| crystal | space group | system | theory | remark | result |
|---|---|---|---|---|---|
| gas-phase ion-pair formation e⁻ + Hdmae → NMe2⁻ + CH2CH2OH⁺ (rearranged) + e⁻ | - | parent molecule: 2-dimethylaminoethanol | CCSD(T)//ωB97X-D3(BJ) | not checked against measurements | thermochemical onset at 0 K 9.35 eV |
| outward diffusion of B at the Ni/Si-terminated NiSi(111) surface | - | axes b < a < c, 1.3 B atoms/nm², from its most stable site up to 2.15 Å deep to that on the surface | rev-vdW-DF2 + harmonic transition-state theory | not checked against measurements; almost no barrier, so only a formal rate | log₁₀ rate constant (s⁻¹) at 200 °C 12.6; log₁₀ rate constant (s⁻¹) at 300 °C 12.6; log₁₀ rate constant (s⁻¹) at 400 °C 12.7 |
| thermal ALD of CuAl2 on Al-terminated θ-CuAl2(001) from Cu(P(CH3)3)Cp, then AlH(CH3)2 | - | doses: 10 Pa for 2 s then 100 Pa for 10 s, with 5 s purges | a mean-field microkinetic model on optB88-vdW//rev-vdW-DF2 (worse than guessing on published processes) | this model missed its lab check; the precursor already loosens a ligand as it lands; the model has no sink for the precursor's carbon, so any that stays limits growth; saturation is unsure, as dense layers rebuild the surface; growth; the amount may depend on the film's assumed reach; the co-reactant alone keeps depositing its own metal | net Al GPC at 100 °C 58 atoms/nm²; net Cu GPC at 100 °C 28 atoms/nm² |
| Ru | P63/mmc | stretched along [2-1-10], otherwise unconstrained | r2SCAN | - | stored elastic energy at 13.8% elongation 242.3 meV per atom; stored elastic energy at 15% elongation 271.1 meV per atom |
| gaseous PMe2(NH2) | - | - | PBE0-D3(BJ) | - | P-C internuclear separation (center-ligand) 1.833 Å; P-N internuclear separation (center-ligand) 1.705 Å; IAO atomic charge at the P centre 0.72 e; Bader charge of the central P atom 1.78 e |
| reactant complex (RC) for the ligand-exchange reaction AlF3 + AlH(CH3)2 → AlHF2 + Al(CH3)2F in the gas phase | - | singlet state | PBE0-D3(BJ)//ωB97X-D3(BJ) | not checked against measurements | H(298 K) − ΣH(free reactants, 298 K) -160.2 kJ mol⁻¹ |
| α-cristobalite SiO2(101) with 4.9 single silanols per nm² | - | etch step (*O)3SiBr + HCl(g) → (*O)3SiCl + HBr(g) (HCl replacing Br), 1.63 nm² cell | r2SCAN+rVV10 | not checked against measurements | reactant adsorption energy (negative if bound) -0.46 eV; net energy change from isolated reactants to isolated products -0.06 eV; relative energy of the adsorbed product state (separated reactants = 0) -0.36 eV; desorption energy of the gas-phase product 0.30 eV |
| R-type MoSe2/WSe2 heterobilayer (MoSe2 on top) with AbA CaC stacking | - | stacking read from the bottom up, capitals denote anions, lattice-matched by strain, electrostatically doped in a symmetric double-gate geometry, carrier temperature 300 K, ions clamped | r2SCAN+rVV10 | not checked against measurements | layer-resolved hole fraction (layer 1 from the bottom, n_h = 3×10¹³ cm⁻²) 0.62; layer-resolved hole fraction (layer 2 from the bottom, n_h = 3×10¹³ cm⁻²) 0.38; layer-resolved hole fraction (layer 1 from the bottom, n_h = 1×10¹³ cm⁻²) 0.64; layer-resolved hole fraction (layer 2 from the bottom, n_h = 1×10¹³ cm⁻²) 0.36; layer-resolved hole fraction (layer 1 from the bottom, n_h = 0.3×10¹³ cm⁻²) 0.65; layer-resolved hole fraction (layer 2 from the bottom, n_h = 0.3×10¹³ cm⁻²) 0.35 |
| elementary step H2* → 2H* on Mo(110) in the presence of 1.7 (CH3)3CN* per nm² | - | 1.75 nm² surface supercell | rev-vdW-DF2 | - | breaking H–H bond length in the transition state 1.07 Å; ν‡ (magnitude of the imaginary frequency, fixed slab) 824 cm⁻¹; transition-state net Bader charge of the adsorbate -0.34 e |
| C15 ScAl2 | Fd-3m | r²SCAN geometry | LAK | - | resistivity–mean free path product, constant-λ approximation 13.8 ×10⁻¹⁶ Ω m² |
| initially bare (100)-oriented MgO after a surface uptake of 0.7 × 10¹⁴ HCl/cm² | - | reaction HCl(g) → HCl(surface, split or whole), surface unit cell of 1.41 nm² | RPBE//r2SCAN+rVV10 | not checked against measurements | integral reaction energy at this coverage, averaged from zero coverage -0.81 eV |
| ordered Hf0.5Zr0.5O2 | Pc | vacancy–hydrogen defect pair (V_Zr–H_i), alloy with ordered site occupancies, energetically preferred defect structure taken separately for each charge | HSE06 | not checked against measurements | CTL (-1/-3) referenced to the valence band edge, cell volume changed hydrostatically by -1.5% 1.731 eV; CTL (-1/-3) referenced to the valence band edge, cell volume changed hydrostatically by +1.5% 1.687 eV; thermodynamic transition level ε(-1/-3) relative to the valence band maximum under -2% biaxial strain in the (001) plane 1.768 eV; thermodynamic transition level ε(-1/-3) relative to the valence band maximum under +2% biaxial strain in the (001) plane 1.653 eV; thermodynamic transition level ε(-1/-3) relative to the valence band maximum, uniaxial stress along [100] giving -1% strain 1.729 eV; thermodynamic transition level ε(-1/-3) relative to the valence band maximum, uniaxial stress along [100] giving +1% strain 1.688 eV |
| Si(100)-(2×1), with one H on each dimer atom, after replacing 1.7 H per nm² by I | - | removal of one surface atom as SiI(g), 1.18 nm² cell | HSE06//r2SCAN+rVV10 | not checked against measurements; an upper bound | ΔE_rem (minimum over sites found, any ligands supplied by the surface) 6.21 eV |
| amorphous SiO2 on amorphous InGaZnO4 | - | O atom (bonded to 2 Si at 1.59 to 1.61 Å with an angle of 134°; 5.6 Å into the amorphous SiO2 from the interface) in a stack | HSE06 | one small model of the interface | oxygen partial atomic charge (IAO scheme, ground state) -0.93 e |
| adlayer of dmbd on Ru/Si-terminated CsCl-type RuSi(110) | - | 0.97 nm² cell, dmbd: 2,3-dimethylbutadiene | rev-vdW-DF2 | a forced packing, past saturation | electron work function at a surface coverage of 4.1 nm⁻² 3.93 eV; average net Bader charge on each adsorbate at 4.1 nm^-2 -0.37 e |
| clean TiN(100) | - | reaction ZnEt2 → C4H9Zn* + H* (by C-H scission, on the surface's metal atoms; ZnEt2 = diethylzinc), 1.16 nm² surface unit cell | r2SCAN+rVV10 | not checked against measurements | final-state energy with products adsorbed, relative to reactants at infinite separation -0.32 eV |
| w-Ga0.75Sc0.25N:In with In at 16.7% of cation sites | - | zero external stress, single Ga28Sc12In8N48 SQS cell, concerted ferroelectric switching via layered hexagonal geometry | HSE06 on r2SCAN+rVV10 geometries | not checked against measurements | switching barrier E_b 255.4 meV per formula unit |
| CuCl2 (001) | - | reaction Cu(NMe3)* + NMe3(g) → Cu(NMe3)2* at a top Cu atom (originally bonded to 4 Cl), surface unit cell of 1.67 nm² | r2SCAN+rVV10 | not checked against measurements; a lower magnetic state may exist; a state may be metastable | reaction energy for uptake of the ligand -0.04 eV |
| free-standing (112) slab of tetragonal (P42/nmc) ZrO2 with 8 cation layers | - | indexed with a = 3.6 Å, b = 3.6 Å, c = 5.2 Å, 3 × (O → 2 F) per 37 Å² surface cell on each side | r2SCAN+rVV10 | not checked against measurements; it may have no barrier to the lower form; only metastable | average Bader charge on the cations of cation plane 1, counting inwards from the surface (mean of the two sides) 2.76 e; average Bader charge on the cations of cation plane 2, counting inwards from the surface (mean of the two sides) 2.71 e; average Bader charge on the cations of cation plane 3, counting inwards from the surface (mean of the two sides) 2.70 e; average Bader charge on the cations of cation plane 4, counting inwards from the surface (mean of the two sides) 2.68 e |
| interstitial H in amorphous In-Ga-Zn oxide (In:Ga:Zn = 1:2:1) | - | 171-atom sample no. 2 | DD-PBE0 | a learned potential made the glass; the activation energy is too high, to judge by measurements | long-range diffusion barrier relative to the most stable site, q = +1 1.26 eV |
| the gas-phase reaction PtMe2(PMe3)2 → PtMe2(PMe3) + PMe3 | - | - | a collision-limit estimate on r2SCAN-D4//PBE0-D3(BJ) | not checked against measurements | maximum possible log10 k∞ at 200 °C, k∞ in s⁻¹ -0.3; maximum possible log10 k∞ at 300 °C, k∞ in s⁻¹ 3.2; maximum possible log10 k∞ at 400 °C, k∞ in s⁻¹ 5.7 |
| PH adsorbed on Al/Co-terminated CoAl(110) | - | - | r2SCAN+rVV10//rev-vdW-DF2 | the same calculation in rev-vdW-DF2 missed its lab check; the slab's lower magnetic state isn't used | formation energy ΔE_f with respect to gaseous PH3 and H2 -1.87 eV |
| MoAl5 | R-3c | chlorine atom occupying an aluminum lattice site, 12c sublattice of Al | r2SCAN | not checked against measurements | relative formation energy of Cl (most stable site = 0) under extreme Al-rich conditions, at which a native defect forms at no energy cost 1.25 eV; relative formation energy of Cl (most stable site = 0) under extreme Mo-rich conditions, at which a native defect forms at no energy cost 0.20 eV; formation energy relative to the most stable Cl site, at the midpoint of the chemical potential range 0.20 eV |
| AlOs | Pm-3m | N_i diffusion, p(N2) = 1 bar, dilute-solution approximation, compound formation neglected | r2SCAN + harmonic transition-state theory | not checked against measurements | log₁₀[Φ/(atoms m⁻¹ s⁻¹)] at 100 °C -21.3; log₁₀[Φ/(atoms m⁻¹ s⁻¹)] at 400 °C -3.5; log₁₀[Φ/(atoms m⁻¹ s⁻¹)] at 800 °C 4.8 |